Computed values

GGA-PBE run on W₃MoN₄ [Pmm2, no. 25] finished: V/N = 10.3 Å³ per atom